Computed values

Ba3Pd4Au4 intermetallic (I-42m), neutral interstitial H, 33-atom cell, chemical potentials of the pure elements by DFT-HSE06 (remark: doubtful: it includes the strain energy of another functional's geometry) => defect formation energy 0.0 eV
Al8As3Sb5 (Pm), neutral As-on-Sb antisite (site 1 of 4), 64-atom cell, from the pure elements by DFT-r2SCAN => defect formation energy -0.7 eV
Zr8CO3 (C2/m), neutral Zr vacancy (site 2 of 3), 36-atom cell, from the pure elements by DFT-PBEsol => defect formation energy 2.7 eV
yttrium cobalt silicide (YCoSi) (P4/nmm), neutral Y vacancy defect, 24-atom cell, chemical potentials of the pure elements by PET-OMat-S (machine-learned potential) => defect formation energy 2.9 eV
Ta2InSe2S2 (Cm), neutral Se vacancy defect, 35-atom cell, chemical potentials of the pure elements by DFT-PBEsol => defect formation energy 3.2 eV
calcium technetium fluoride (CaTcF6) (Fm-3m), neutral Ca vacancy defect, 32-atom cell, chemical potentials of the pure elements by DFT-PBEsol => defect formation energy 7.0 eV
MoPtNi4 intermetallic (F-43m), neutral Mo on the Ni site, 24-atom cell, chemical potentials of the pure elements by DFT-PBEsol => defect formation energy 0.9 eV
inverse spinel Co2TiO4 (Imma), neutral Ti on the Co site (4-fold site), 28-atom cell, chemical potentials of the pure elements by r2SCAN+rVV10 (remark: not the ground state) => defect formation energy -4.0 eV
zirconium titanium nitride (Zr4Ti3N7) (P-1), neutral Ti on the Zr site (site 1 of 2), 28-atom cell, chemical potentials of the pure elements by AM05 (remark: doubtful: it includes the strain energy of another functional's geometry) => defect formation energy 0.4 eV
Ni3Sn4 intermetallic (R-3m), neutral Sn vacancy defect (10-fold site), Sn-rich environment, 28 atoms per supercell by DFT-HSE06 (remark: doubtful: it includes the strain energy of another functional's geometry) => defect formation energy 1.6 eV
Ga3Al3P4As2 (Pm), neutral Al vacancy defect (site 3 of 3), 24-atom cell, chemical potentials of the pure elements by DFT (LDA) (remark: doubtful: it includes the strain energy of another functional's geometry) => defect formation energy 4.6 eV
hafnium tantalum tungsten silicide (HfTaW2Si2) (Fmm2), neutral Hf vacancy defect, 36-atom cell, chemical potentials of the pure elements by r2SCAN+SOC (remark: doubtful: it includes the strain energy of another functional's geometry) => defect formation energy 2.5 eV
Y5ScPt6 (C2/m), neutral Pt vacancy (next to 6 Pt, 1 Sc and 7 Y), 24-atom cell, from the pure elements by PET-OMat-S (machine-learned potential) => defect formation energy 2.1 eV
Cd2Zn2STe3 (Pm), neutral Te-on-Cd antisite (next to 1 S and 3 Te), 32-atom cell, from the pure elements by DFT-r2SCAN => defect formation energy 3.1 eV
Ga7P3As4 (Imm2), neutral As vacancy defect (site 4 of 4), 28-atom cell, chemical potentials of the pure elements by DFT-PBEsol => defect formation energy 2.9 eV
TiNbSn4 intermetallic (I4/mcm), neutral Nb on the Sn site, 24-atom cell, chemical potentials of the pure elements by DFT-r2SCAN => defect formation energy 1.1 eV
rubidium calcium vanadium chloride (RbCaVCl6) (P312), neutral native Ca interstitial, 27-atom cell, chemical potentials of the pure elements by DFT-PBEsol => defect formation energy -4.0 eV
LiLaGe2 (Pnma), neutral La vacancy, 32-atom cell, from the pure elements by DFT-r2SCAN => defect formation energy 3.7 eV
Rh5In7 (I4mm), neutral In vacancy (site 2 of 3), 36-atom cell, Rh-rich by DFT-r2SCAN => defect formation energy 1.7 eV
strontium tin fluoride (SrSnF6) (P312), neutral interstitial Li, 24-atom cell, chemical potentials of the pure elements by SG4 => defect formation energy -1.2 eV
Ca3Pd2In3Ge (P31m), neutral Ca interstitial, 27-atom cell, from the pure elements by DFT-r2SCAN => defect formation energy 2.9 eV
tin silicide (SnSi3) (Pm), neutral Si vacancy defect (site 9 of 9), Si-rich environment, 24 atoms per supercell by SevenNet-l3i5 (machine-learned potential) => defect formation energy 0.4 eV
Ti2SiMoC4 (P3m1), neutral Ti on the Mo site (site 2 of 2), 48-atom cell, chemical potentials of the pure elements by DFT-r2SCAN => defect formation energy -1.6 eV
potassium mercury aluminum sulfide (KHg2AlS4) (I222), neutral Hg on the Al site, 32-atom cell, chemical potentials of the pure elements by DFT-PBEsol => defect formation energy 3.9 eV
IrAgCu2Al4 intermetallic (P3m1), neutral Al on the Ir site, 32-atom cell, chemical potentials of the pure elements by r2SCAN+SOC => defect formation energy 3.3 eV
In2TiO5 (Cmcm), neutral Ti vacancy, 32-atom cell, from the pure elements by DFT-PBEsol => defect formation energy 12.2 eV
Nb10Mo intermetallic (C2/m), neutral Nb vacancy defect (site 4 of 5), Nb-rich environment, 33 atoms per supercell by DFT-r2SCAN => defect formation energy 3.3 eV
La2Cu3MnGe4 (P-4m2), neutral La vacancy, 30-atom cell, from the pure elements by DFT-r2SCAN => defect formation energy 4.7 eV
Sc2HfIr9 (P4/mmm), neutral O interstitial, 24-atom cell, from the pure elements by DFT-HSE06 (remark: doubtful: it includes the strain energy of another functional's geometry) => defect formation energy -0.3 eV
Ag4Br3I (I-42m), neutral Ag vacancy defect, 32-atom cell, chemical potentials of the pure elements by DFT-r2SCAN => defect formation energy 0.8 eV
MgIr2In intermetallic (Fm-3m), neutral In vacancy defect, 32-atom cell, chemical potentials of the pure elements by PET-OMat-S (machine-learned potential) => defect formation energy 4.0 eV
magnesium rhodium aluminum germanide (Mg2RhAl4Ge2) (C2/m), neutral Ge vacancy defect, 36-atom cell, chemical potentials of the pure elements by DFT-r2SCAN => defect formation energy 1.8 eV